Formula, Symmetry, System, Functional, Result
FHfN, Pbcm, -, HSE06, mean atomic volume 13 A^3/atom
ZnFe6O7, R-3, -, r2SCAN+U, formation energy per atom -1.5 eV atom⁻¹
Ba3NSn, Pnma, -, r2SCAN+rVV10, net magnetic moment μ 0.0 μB per atom
Ni3B, Pnma, -, "r2SCAN, from the Fermi surface", directionally averaged Drude plasma energy 3.49 eV
Br3LiSn, R3c, -, r²SCAN, "largest ratio of the squared effective piezoelectric coefficient e31,f to the absolute permittivity 4.4 GPa"
K4CdZnPb2, C2/m, -, r2SCAN+rVV10, density 4.26 g/cm^3; E_compound − E_competing phases 11 meV atom⁻¹; cohesive energy Ec 1.83 eV atom⁻¹
HgO8V2Zr, I-4m2, temperature: 300, Boltzmann equation in PET-OMat (on a structure that the potential relaxed and DFT didn't), "average phonon thermal conductivity at 300 K from Boltzmann transport with an ML potential 3.20 W/m-K; lattice thermal conductivity along the most conductive direction at 300 K from the Boltzmann transport equation with a machine-learned potential 3.50 W/m-K; min. principal κL (300 K, BTE, MLIP) 3.00 W/m-K; lattice thermal conductivity anisotropy ratio κ_max/κ_min at 300 K (BTE, machine-learned potential) 1.19; direction-averaged LTC in the isotopically pure limit at 300 K (MLP-based phonon BTE) 3.20 W/m-K; mean ratio of phonon linewidth to phonon frequency at 300 K from the Boltzmann equation with MLIP force constants 3.5 %"
CaGa2Te4, P-42m, -, r2SCAN+rVV10, density 4.53 g/cm^3; E_compound − E_competing phases 160 meV atom⁻¹; cohesive energy Ec 3.28 eV atom⁻¹
Sr2BeO3, Cmce, -, r²SCAN, mean atomic volume 13 A^3/atom
α-B6O, -, -, "r2SCAN, of the electrons alone, at long wavelengths", refractive index n 2.364; refractive index anisotropy (Δn) 0.143
sulvanite-type Cu3Te4V, -, temperature: 300, "derived from AMSET without the carriers' screening of phonons (r2SCAN's bands fitted to HSE06's, with spin-orbit coupling), and from the phonons' Boltzmann equation (r2SCAN)", "zT_max (n-type, 300 K, calculated κ_lat) 0.16"
Br2H6N2Sn, C2, -, r²SCAN, net magnetic moment μ 0.0 μB per atom
NaNbO2, P-6m2, -, r²SCAN, net magnetic moment μ 0.0 μB per atom
NaNbO6W, R3, -, r²SCAN, frequency of the highest optical mode at q = 0 neglecting LO–TO splitting 997 cm⁻¹; phonon frequency ω of the strongest Raman-active mode with 120 < ω < 400 cm⁻¹ 220 cm⁻¹; scattering efficiency S of the strongest band at Raman shifts from 120 to 400 cm⁻¹ 2431.1 10⁻⁹ per cm and steradian; total Raman scattering efficiency in the 120–400 cm⁻¹ range (excluding LO modes) 7697.3 10⁻⁹ per cm and steradian; integrated intensity of the strongest Raman peak between 120 and 400 cm⁻¹ relative to the whole spectrum 18 %
LuNa2O2, R-3m, -, r2SCAN+rVV10, intermediate principal plasma energy normalized to the largest 1
O5PTa, Imm2, -, G0W0 from r2SCAN (with r2SCAN's spin-orbit coupling added), "theoretical lowest direct energy gap at the G0W0 level including spin–orbit interaction 6.10 eV; theoretical Eg,dir − Eg (G0W0+SOC) 0.39 eV"